Calculated properties

| crystal | space group | case | functional | remark | result |
|---|---|---|---|---|---|
| hexagonal ZrNiAl | P-62m | r2SCAN-relaxed structure | HSE06 + Boltzmann transport with a constant mean free path | not checked against measurements | three-axis average of the transverse orbital MR at a field-mean free path product of 100 T nm 0.49 %; three-axis average of the transverse orbital MR at a field-mean free path product of 1000 T nm 22 %; longitudinal orbital MR ratio [ρ(B) − ρ(0)]/ρ(0) at Bℓ = 100 T nm, three-axis mean 0.27 %; longitudinal orbital MR ratio [ρ(B) − ρ(0)]/ρ(0) at Bℓ = 1000 T nm, three-axis mean 15 % |
| clean GaAs(110) | - | O atom (in O2; bonded to O, and to As and Ga of the surface) of reacted O3 (split into O2 (on As and Ga) and O (on Ga)), coverage 0.74 × 10¹⁴ cm⁻² | r²SCAN on r²SCAN+rVV10 geometries | other products may be lower | Bader charge on O in the ground state -0.65 e |
| bare W(110) | - | reaction MoCp2H2 → MoH(C5H5)2* + H* (MoCp2H2 = bis(cyclopentadienyl)dihydridomolybdenum) at a full inhibitor layer of (dimethylamino)trimethylsilane (bound by SiMe3(NMe2) → SiC5H14N* + ½ H2; 2.0 per nm²), 1.48 nm² cell | optB88-vdW//r²SCAN+rVV10 | not checked against measurements; the inhibitors move aside, over an unknown barrier; the top may be a constrained point on the way into the layer | apparent barrier (transition state vs. separated reactants) 0.22 eV; ΔETS = ETS(with inhibitor) − ETS(without inhibitor), best site on each surface 4.48 eV |
| cleavage of the Zr–O bond by HF in water for the Zr(OH)2F-OZr(OH)3 cluster model of ZrO2 | - | explicit solvation by 3 further H2O, 1 mol dm⁻³ etchant, mechanism in which the metal first coordinates the new ligand | r²SCAN-D4/SMD//B3LYP-D4 | this method missed its lab check; includes the metal's uptake of water; the metal may hold too few waters; forms with a further bridge, which can be much lower, were left out | ΔG(separated reactants → reactant complex) at 25 °C -69.4 kJ mol⁻¹; activation free energy ΔG‡ from the isolated reactants to TS1 at 25 °C (H transfer with formation of the Zr-F bond) -36.4 kJ mol⁻¹; Gibbs free energy of the intermediate (bond intact, new non-water ligand on the metal) relative to the separated reactants at 25 °C -87.9 kJ mol⁻¹; Gibbs energy of the Zr–O cleavage transition state (TS2) at 25 °C measured from the reactants at infinite separation -78.4 kJ mol⁻¹; Gibbs free energy of the product complex relative to the separated reactants at 25 °C -92.7 kJ mol⁻¹ |
| Ru(0001) (clean surface) | - | reaction Hf(MeCp)2Me(OMe) → C14H19HfO* + H* (by C-H scission; Hf(MeCp)2Me(OMe) = methoxo(methyl)bis(methylcyclopentadienyl)hafnium) at a full inhibitor layer of butanal (bound by butanal → C4H7O* + ½ H2; 3.8 per nm²), in-plane cell area 1.57 nm² | rev-vdW-DF2//r²SCAN+rVV10 | not checked against measurements; the inhibitors move aside, over an unknown barrier | apparent barrier (transition state vs. separated reactants) 1.05 eV; activation barrier relative to the adsorbed state 1.76 eV; ΔETS = ETS(with inhibitor) − ETS(without inhibitor), best site on each surface 2.78 eV |
| FE BaTiO3 (tetragonal, P4mm, (001) orientation) contacted on both sides by TiC(001) electrodes shorted together | - | 16 cation planes thick, ending in TiO2 below and BaO above, rock-salt TiC strained to fit the film, abrupt single-domain model, polarized toward the top interface, at the interface that the polarization points toward | r²SCAN+rVV10 | not checked against measurements; the electrode is strained by up to 8.2% | areal density of contacts between barium in the film and titanium in the electrode 31.8 per nm²; minimum distance between Ba in the film and Ti in the electrode 3.16 Å; mean contact distance between the film's barium and the electrode's titanium atoms 3.92 Å; areal density of contacts between barium in the film and carbon in the electrode 12.7 per nm²; minimum distance between Ba in the film and C in the electrode 3.47 Å; mean contact distance between the film's barium and the electrode's carbon atoms 3.47 Å |
| amorphous indium gallium zinc oxide with an atomic ratio of In:Ga:Zn = 4:2:3 | - | O atom (bonded to 2 In and 1 Ga; 2.92 Å from the defect) at an O vacancy (charge 0; the missing O was bonded to 3 In; nearest metals In at 1.6 Å, In at 2.0 Å, In at 2.2 Å, Ga at 3.0 Å and Zn at 3.2 Å) | r²SCAN | not checked against measurements; a learned potential made the glass; with the core hole its sign may differ | initial-state contribution to the O 1s binding energy shift from the average over O atoms in the defect-free film -0.41 eV; ΔEB(O 1s, initial state) with respect to the same site in the defect-free cell -0.02 eV |
| B1 MgO | - | palladium substituting for magnesium, global-minimum configuration found for each charge state | HSE06 | the supercell may bias an open shell's anisotropy; not checked against measurements | min eig(Pij), elastic dipole tensor, q = -1, EF − E_VBM = 0 (positive for expansion) 8.2 eV; middle eigenvalue of the elastic dipole tensor, charge state -1, EF at the valence band maximum (positive for lattice expansion) 8.2 eV; maximum eigenvalue of the elastic dipole tensor Pij for q = -1 and EF = E_VBM (positive = expansive) 16.2 eV |
| the second intermediate in the aqueous oxidation of the Si-Sb bond of SiH2(OH)-SbH2 (a cluster model of antimony-doped silicon) by H2O2 | - | 3 further explicit waters, etchant at 1 mol/L, multistep oxidation; at this point: with the bond broken and a new group on the center | B3LYP-D4/C-PCM | - | Si–Sb distance to the leaving group 4.909 Å |
| SiHCl3 adsorbed on bare θ-TaN(0001), ending in Ta | - | coverage 1.12 per nm², intact | r²SCAN+rVV10 | the surface is metastable, as it has a lower form; at best metastable, as a reacted form is lower in r2SCAN+rVV10 | surface preparation energy (distortion to the adsorption geometry) 0.11 eV; E(adsorbate in adsorbed geometry) − E(relaxed free adsorbate) 0.01 eV; interaction energy between the deformed adsorbate and the deformed surface -0.86 eV; non-local van der Waals contribution to the adsorption energy -0.52 eV; zero-point vibrational energy difference upon adsorption 0.00 eV; top harmonic vibrational wavenumber of the adsorbate 2260 cm^-1 |
| surface-bound SiBrI3 on (210)-oriented TiSi (silicon termination, axial lengths b < c < a) | - | - | detailed balance with unit sticking on RPBE//rev-vdW-DF2 | the same calculation in rev-vdW-DF2 missed its lab check on binding energies; an adsorbate has partly split; some starts fell apart, so it may be short-lived | log10(kd/s⁻¹) for desorption at 200 °C 8.4; log10(kd/s⁻¹) for desorption at 300 °C 9.8; log10(kd/s⁻¹) for desorption at 400 °C 10.8 |
| amorphous indium gallium zinc oxide with an atomic ratio of In:Ga:Zn = 1:1:2 | - | O atom (bonded to 1 Ga and 2 Zn at 1.80 to 1.96 Å), pristine, quenched model 2 | LAK on r²SCAN geometries | such values missed their lab check; a learned potential made the glass; the sign means little, as η is near 1 | C_Q(¹⁷O) -4.14 MHz |